Calculated properties

We ran DFT-PBEsol on orthorhombic AgLaY (space group Cmcm) (on the lattice of MgLaY) and found that its intrinsic resistivity at 300 K is 95.7 uOhm cm. When orthorhombic CdHg2Se2Te (space group Cmc2_1) is calculated with Stillinger-Weber (force field), the bulk modulus K is 49 GPa. We ran DFT-r2SCAN on monoclinic Mg5O6Ta (space group C2/m) (remark: doubtful: a missing or small moment may come from starting with too little spin, or none) and found that its average Ta-site bond length (6 nearest neighbors) is 2.224 Å. When monoclinic Br5ClNa2Th (space group Cm) is calculated with HSE06+D3(BJ), the hole conductivity effective mass (directional harmonic mean) is 1.207 m0, the Hill shear modulus is 7.22 GPa, the VRH Young's modulus is 18.51 GPa, the highest zone-center phonon frequency of the computed cell is 259.6 cm^-1, the mixing energy relative to Na2ThBr6 and Na2ThCl6 in the P-31m structure is 1.551 meV/atom and the isotropic Poisson ratio (VRH) is 0.282.